First-principles data

Compound  Symmetry  System  Functional  Remark  Result
WAl5  P6322  Si substituting for W, 1 in 8  DFT-r2SCAN  -  density of states within about 0.4 eV of the Fermi level 0.292 states/eV per atom
SnWMoS6  Cm  -  rev-vdW-DF2  -  formation energy -0.63 eV per atom
LaCoSi3  I4mm  Sr_La center, 1 in 5  PET-MAD-S 1.6 (machine-learned potential)  -  substitution energy 1.32 eV
Fr4Na3LiTe4  I-42m  -  DFT-PBEsol  -  hole mass (harmonic mean over directions) 0.790 m_e; energy of mixing from FrNaTe and FrLiTe in the P4/nmm structure 7.963 meV/atom
Ti2NbRu6Al3(10-10) slab  P-3m1  7.4 Å film  DFT-PBEsol  -  surface energy 2.95 J/m²
BaFeP  P4/nmm  (101) surface, 10.6 Å film  DFT-r2SCAN  doubtful: the cell isn't fully relaxed  surface energy 0.67 J/m²
YRhBC  P4/nmm  N_C center, 1 in 8  AM05  -  density of states within about 0.4 eV of the Fermi level 0.413 states/eV per atom
CaCo2Si2N  I4/mmm  (100) surface, 3.7 Å film  r2SCAN+rVV10  -  density of states within about 0.2 eV of the Fermi level 0.487 states/eV per atom; largest spin moment on one atom 1.244 μB
Au2Ag7  P-31m  -  HISS  -  calculated band gap 0.00 eV
InGaO3 II  -  vanadium at the Ga position, 1 in 6  r2SCAN+D3(BJ)-ATM  -  substitution energy -0.66 eV
BaPdP  P-6m2  V_P^{×} center, 24-atom cell  DFT-r2SCAN  -  mean outward shift of the defect site's first shell of neighbours 0.316 Å; largest shift of a host atom 0.316 Å
suredaite (PbSnS3)  -  Al_Sn center, 1 in 8  optPBE-vdW  doubtful: it includes the strain energy of another functional's geometry  substitution energy -0.87 eV
Sn3PtS7Te  R3m  Nb_Pt center, 1 in 4  SOGGA  doubtful  net spin moment of the cell 0.498 μB; largest spin moment on one atom 0.254 μB
LN-type zinc metastannate  -  Pd_Zn center, 1 in 8  optB88-vdW  -  net spin moment of the cell 1.971 μB; largest spin moment on one atom 1.185 μB
6H-ZnS  P63mc  neutral Zn vacancy (site 2 of 3), 36-atom cell, Zn-rich  DFT-r2SCAN  -  formation energy 4.63 eV
Mn2Cr3GaS8  R-3m  Cu_Mn center, 1 in 4  PBEsol+DMFT  -  largest lasting moment of a d shell in the paramagnet 4.675 μB; largest instantaneous moment of a d shell 4.713 μB
Cu3Al5(100) slab  C2/m  9.2 Å film  DFT-r2SCAN  -  surface energy 1.10 J/m²
Cu2CoCrO4  C2/m  Cl substituting for O (next to 3 Co and 1 Cu), 1 in 16  DFT-r2SCAN  doubtful: the cell isn't fully relaxed  substitution energy 4.18 eV
CoNiB  Fdd2  (010) surface, 4.6 Å film  DFT-HSE06  -  net magnetic moment 0.55 μB per atom
SrCuO2  Cmmm  -  DFT-HSE06  -  volume 13.2 Å³ per atom
ScCu2Si2  I4/mmm  V_Si^{×} center, 25-atom cell, from the pure elements  mBEEF  doubtful: it includes the strain energy of another functional's geometry  formation energy 1.77 eV
Hf2ZrO(110) slab  Pnna  9.4 Å film  DFT-HSE06  -  calculated band gap 0.00 eV
GdTlTe2(11-20) slab  R-3m  8.8 Å film  DFT-r2SCAN  -  electron affinity 3.39 eV
BaV3O8  P2_1/m  Cl_O center (site 6 of 6), 3.12% Cl  TASK  -  net spin moment of the cell 5 μB; largest spin moment on one atom 1.078 μB
RbCrS2O8  P-3  -  DFT-HSE06  -  calculated widest gap near the Fermi level 5.036 eV; calculated gap between filled and empty levels 5.036 eV; largest spin moment on one atom 2.603 μB
HfSnS2Te2  P3m1  neutral Te vacancy (site 2 of 4), 36-atom cell  DFT (LDA)  -  density of states within about 0.4 eV of the Fermi level 0.395 states/eV per atom
Y2SSeH2(11-20) slab  P-3m1  5.6 Å film  optB88-vdW  -  electron affinity 3.37 eV
CoAg3Al3(11-20) slab  R3m  7.1 Å film  DFT-r2SCAN  -  distance between the film's outermost nuclei 5.921 Å; shortest distance between two atoms 2.212 Å
Ta3Mo4Cr  P4/mmm  -  DFT-PBEsol  -  elastic constant C33 437.2 GPa; elastic constant C44 81.47 GPa; Poisson's ratio (Hill average) 0.322; longitudinal speed of sound in a polycrystal 5.471 km/s; transverse speed of sound in a polycrystal 2.804 km/s; elastic Debye temperature 374.1 K
SrCu2Sn  P6_3/mmc  -  DFT-r2SCAN  without LO-TO splitting  highest zone-center phonon frequency 205 cm⁻¹
CoPd3Ni4(100) slab  I4/mmm  9.2 Å film  DFT-r2SCAN  -  work function 4.80 eV
CsKC2  Pnma  (010) surface, 5.9 Å film  SG4  -  calculated smallest direct gap 2.179 eV